Simulation summary

HSE03 predicts that a neutral Ca vacancy (12-fold site) in Ca3Au2Zn2Sb4 (space group P-3m1) (44-atom cell) has a density of states within about 0.4 eV of the Fermi level of 0.130 states/eV per atom. r²SCAN+SOC gives CaPtGa₆ (space group P4/mmm, no. 123) a density of states within about 0.4 eV of the Fermi level of 0.266 states/eV per atom. hybrid DFT (HSE06) gives MgNi₃B (space group Pm-3m, no. 221) (remark: doubtful: the average over energy may be far from the value at the Fermi level itself, and can even change the other way) a density of states within about 0.4 eV of the Fermi level of 0.453 states/eV per atom. hybrid DFT (HSE06) gives Sn on the Ge site in Sr₂Rh₅Ge₄ (space group Fmmm, no. 69) (1/12 substitution) a density of states within about 0.4 eV of the Fermi level of 0.265 states/eV per atom. DFT-PBEsol gives Fe₃Co₂Ni₃ (space group P3m1, no. 156) a density of states within about 0.4 eV of the Fermi level of 1.280 states/eV per atom, a spin polarisation near the Fermi level of -24.13 %, a shear modulus (Hill average) of 76.47 GPa, a Young's modulus (Hill average) of 201.5 GPa, an elastic constant C11 of 297.4 GPa and an elastic constant C12 of 175.9 GPa. DFT-PBEsol predicts that CrPd4 (space group I4/m) (remark: not the ground state) has a density of states within about 0.4 eV of the Fermi level of 1.226 states/eV per atom, a spin polarisation near the Fermi level of 42.20 %, a shear modulus (Hill average) of 63.13 GPa, a Young's modulus (Hill average) of 170.2 GPa, an elastic constant C11 of 258.6 GPa and an elastic constant C12 of 139.5 GPa. hybrid DFT (HSE06) predicts that Ta on the Al site (site 5 of 5) in TiAl₃ (space group I4/mmm, no. 139) (8.33% Ta doping) has a density of states within about 0.4 eV of the Fermi level of 0.302 states/eV per atom. DFT (r2SCAN) gives a neutral vacancy on the Ca sublattice in Ca₂IrO₄ (space group Cmmm, no. 65) (28 atoms/cell) a density of states within about 0.4 eV of the Fermi level of 0.493 states/eV per atom. hybrid DFT (HSE06) gives As substituting for Pt (site 2 of 2) in D022 VPt3 (space group I4/mmm) (1 in 24) a density of states within about 0.4 eV of the Fermi level of 0.488 states/eV per atom, a spin polarisation near the Fermi level of 28.20 % and a largest spin moment on one atom of 1.915 μB. DFT-PBEsol gives La₅Pt₂Sn (space group Fmmm, no. 69) a density of states within about 0.4 eV of the Fermi level of 1.090 states/eV per atom. optB88-vdW predicts that Mo2Ru3Co2 (space group P3m1) has a density of states within about 0.4 eV of the Fermi level of 1.078 states/eV per atom, a spin polarisation near the Fermi level of -6.41 % and a largest spin moment on one atom of 1.425 μB. DFT (r2SCAN) gives S on the Cl site in Sr₂CuO₂Cl₂ (space group I4/mmm, no. 139) (1/10 substitution) a density of states within about 0.4 eV of the Fermi level of 0.155 states/eV per atom. PBEsol+D3 predicts that a neutral vacancy on the As sublattice in In₄N₂AsSb (space group Pmm2, no. 25) (32 atoms/cell) has a density of states within about 0.4 eV of the Fermi level of 0.191 states/eV per atom. DFT-PBEsol gives Mg substituting for Zn (next to 4 Nb and 8 Zn) in ZrNbZn6 (space group P4/mmm) (1 in 24) a density of states within about 0.4 eV of the Fermi level of 0.529 states/eV per atom. r²SCAN+SOC predicts that SrPd₄Bi₂ (space group I4/mcm, no. 140) has a density of states within about 0.4 eV of the Fermi level of 0.501 states/eV per atom. DFT (r2SCAN) predicts that Mn₂Fe₂Pd₃ (space group Imm2, no. 44) (remark: doubtful: it relaxed to a cell whose proportions differ from the given one's by over 8%) has a density of states within about 0.4 eV of the Fermi level of 0.538 states/eV per atom, a spin polarisation near the Fermi level of -38.31 % and a largest spin moment on one atom of 3.977 μB. DFT (r2SCAN) predicts that In substituting for Cu in Ag2CuAlSe4 (space group I-4) (1 in 4) has a density of states within about 0.4 eV of the Fermi level of 0.553 states/eV per atom. DFT-PBEsol gives Rh substituting for Co in SrIrCoSi2 (space group I-4m2) (1 in 5) a density of states within about 0.4 eV of the Fermi level of 0.400 states/eV per atom. hybrid DFT (HSE06) gives Zr₂N₂Te (space group P-3m1, no. 164) a density of states within about 0.4 eV of the Fermi level of 0.075 states/eV per atom. optB88-vdW gives Hf substituting for Zr (next to 1 B and 5 N) in Zr5BN4 (space group I4/m) (1 in 15) a density of states within about 0.4 eV of the Fermi level of 0.282 states/eV per atom. DFT (r2SCAN) gives a neutral Sb vacancy (next to 4 In) in In4BSb5 (space group Cm) (30-atom cell) a density of states within about 0.4 eV of the Fermi level of 0.170 states/eV per atom. DFT-PBEsol predicts that B on the C site in cubic ZrC (1/16 substitution) has a density of states within about 0.4 eV of the Fermi level of 0.183 states/eV per atom. DFT (r2SCAN) predicts that ZrPtPd₂ (space group P4/mmm, no. 123) (remark: doubtful: the average over energy may be far from the value at the Fermi level itself, and can even change the other way) has a density of states within about 0.4 eV of the Fermi level of 0.454 states/eV per atom. BEEF-vdW predicts that the neutral H interstitial in Ni₃Cu₄ (space group I4/mmm, no. 139) (35 atoms/cell) has a density of states within about 0.4 eV of the Fermi level of 0.929 states/eV per atom, a spin polarisation near the Fermi level of -19.16 %, a net spin moment of the cell of 2.979 μB and a largest spin moment on one atom of 0.363 μB. DFT-PBEsol predicts that neutral antisite Zr on the Cu sublattice in Zr₃CuAl₃Si₂ (space group P31m, no. 157) (54 atoms/cell) has a density of states within about 0.4 eV of the Fermi level of 0.507 states/eV per atom. DFT (r2SCAN) gives Y₃InO (space group P6₃/mmc, no. 194) a density of states within about 0.4 eV of the Fermi level of 0.811 states/eV per atom. vdW-DF predicts that Cd on the In site in HfPdAgIn (space group F-43m, no. 216) (1/8 substitution) has a density of states within about 0.4 eV of the Fermi level of 0.436 states/eV per atom. hybrid DFT (HSE06) gives Mg substituting for Al (site 2 of 5) in In3Al5N6P2 (space group P3m1) (1 in 15) a density of states within about 0.4 eV of the Fermi level of 0.058 states/eV per atom. DFT (r2SCAN) predicts that Sc substituting for Zr in Zr3PtNiAuZn3 (space group P3) (1 in 9) has a density of states within about 0.4 eV of the Fermi level of 0.577 states/eV per atom. r²SCAN+SOC gives Ta on the Lu site in LuCo₂Ge₂ (space group I4/mmm, no. 139) (1/5 substitution) a density of states within about 0.4 eV of the Fermi level of 0.556 states/eV per atom. DFT (r2SCAN) gives V₂CrCo (space group P4/mmm, no. 123) (remark: doubtful: the average over energy may be far from the value at the Fermi level itself, and can even change the other way) a density of states within about 0.4 eV of the Fermi level of 0.767 states/eV per atom. optB88-vdW gives In6Al7 (space group R-3m) a density of states within about 0.4 eV of the Fermi level of 0.416 states/eV per atom.